Within transition-state theory on rev-vdW-DF2//r2SCAN+rVV10, the reaction Hf(NMe2)4 → C8H23HfN4* + H* (by C-H scission; Hf(NMe2)4 = tetrakis(dimethylamido)hafnium) at a full inhibitor layer of tris(dimethylamino)(methyl)silane (bound by SiMe(NMe2)3 → SiC5H15N2* + C2H6N*; 1.3 per nm²) on W(110) (clean surface) (1.48 nm² slab cell, gas phase at 10 Pa) (remark: not checked against measurements; an unconfirmed saddle; the inhibitors move aside, over an unknown barrier; with estimated vibrations) is found to have a Arrhenius activation energy of the reaction from the adsorbed state (250 °C) of 1.67 eV, a log10 of the rate constant of the reaction from the adsorbed state in s⁻¹ (250 °C) of -7.5 and a log10 of the reaction probability per collision (250 °C) of -20.0.

The reaction N-H* + MoOCl4 → N-MoOCl3* + HCl on TiN(111), with a full layer of NH in the places of the next N (0.93 nm² cell) was studied in optB88-vdW//r2SCAN+rVV10 (remark: not checked against measurements), where its reaction energy (from the separated reactants to the separated products) equals -0.69 eV and its reaction energy (from the separated reactants to the separated products, with the surface annealed) equals -1.27 eV.

Within ωB97M-V//r2SCAN+rVV10, the reaction O-[C3H9Si]* + SiH(NMe2)3 → O-SiH(NMe2)2* + [C3H9Si]NMe2 (SiH(NMe2)3 = tris(dimethylamino)silane) at a full inhibitor layer of (dimethylamino)trimethylsilane (bound by SiMe3(NMe2) + H* → SiC3H9* + C2H7N; 0.7 per nm²) on methylated amorphous SiO$_{2}$ with 2.8 × 10¹⁴ Si-CH$_{3}$/cm² and 1.4 × 10¹⁴ OH/cm² (SiOCH model) (1.45 nm² periodic slab model) (remark: not checked against measurements; from a constrained structure, not a true saddle; one patch of a glass that a learned potential made; the slab may have a lower form) is found to have a transition-state energy (relative to the separated reactants) of 0.91 eV and an activation barrier (from the adsorbed state) of 1.75 eV.

An inhibitor layer of aniline (bound by aniline + OH* → C6H6N* + H2O) on m-HfO$_{2}$($\bar{1}$11) with surface hydroxyls present as bridging OH (2.3 nm⁻²) and terminal OH (2.3 nm⁻²) (1.31 nm² periodic slab model) was studied in rev-vdW-DF2//r2SCAN+rVV10 (remark: r2SCAN+rVV10 missed its lab check on layers' densities and losses; the full layer is unfavourable at 200 °C and 100 Pa), where its saturation coverage (until sites run out or further molecules gain over 0.5 eV less than the first) equals 4.6 molecules per nm².

Within transition-state theory on rev-vdW-DF2//r2SCAN+rVV10, HfCl4 adsorbed on a full inhibitor layer of butyl(dimethylamino)dimethylsilane (bound by SiMe2(nBu)(NMe2) → SiC8H20N* + ½ H2; 1.9 per nm²), less one molecule per cell, on bare Ru(0001) (1.57 nm² cell) (remark: not checked against measurements; with estimated vibrations) is found to have a Arrhenius activation energy of molecular desorption (250 °C) of 2.77 eV, a log10 of the rate constant of molecular desorption in s⁻¹ (150 °C) of -15.4, a log10 of the rate constant of molecular desorption in s⁻¹ (250 °C) of -9.1 and a log10 of the rate constant of molecular desorption in s⁻¹ (350 °C) of -4.8.

Within r2SCAN+rVV10, HfCl4 adsorbed on a full inhibitor layer of thiophene (bound by thiophene → C4H3S* + ½ H2; 4.7 per nm²), less one molecule per cell, on bare Cu(111) (1.48 nm² cell) (remark: the inhibitors move aside, over an unknown barrier) is found to have a shortest distance from the molecule's Hf to an inhibitor's C of 2.53 Å, a shortest distance from the molecule's Hf to an inhibitor's S of 2.69 Å, a height of the precursor's Hf above the undisturbed layer's top heavy atom of -0.4 Å and a net Bader charge of the adsorbed molecule of -0.26 e.